| Compound | Space group | System | Theory | Result |
|---|---|---|---|---|
| VZr2N3 | I4/mmm | - | r²SCAN | N(E) within ~0.2 eV of EF 0.338 states/eV per atom; electron spin polarization in an energy window around EF 34.48 %; max. atomic spin moment ms 2.104 μB |
| Hf5Co4Ni | P4/mmm | +3% biaxial strain in the (001) plane, other dimensions held | GGA-PBEsol | N(E) within ~0.2 eV of EF 1.058 states/eV per atom; electron spin polarization in an energy window around EF -14.97 %; max. atomic spin moment ms 0.837 μB; avg. in-plane stress (+ = tension) 9.998 GPa |
| HfZrSnS6 | P3m1 | - | r²SCAN | N(E) within ~0.2 eV of EF 0.360 states/eV per atom |
| NbSb2 | C2/m | -3.6% biaxial strain in the (010) plane, other dimensions held | SCAN | N(E) within ~0.2 eV of EF 0.157 states/eV per atom |